crystal & symmetry & system & theory & remark & surface energy [J/m2] \\
\hline
pyrochlore yttrium zirconate & - & (331) slab & GGA-PBEsol & - & 1.07 \\
chalcopyrite zinc germanium phosphide & I-42d & (116) slab & r²SCAN & - & 0.97 \\
orthorhombic HfY2S5 & Pnma & (001) slab & r²SCAN & - & 0.52 \\
trigonal Al2Pd2Ir3Zr2KSbAs & P3m1 & (0001) slab & r²SCAN & - & 0.46 \\
monoclinic AlPd2Si & P21 & (210) slab & r²SCAN & - & 1.16 \\
monoclinic Be3Zn2Te5 & P21 & (001) slab & r²SCAN & - & 0.33 \\
cubic AlGaAc2O6 & Fm-3m & (110) slab & r²SCAN & may be polar & 3.66 \\
trigonal TaSeO3F3 & P3 & (0001) slab & r2SCAN+rVV10 & may be polar & 0.71 \\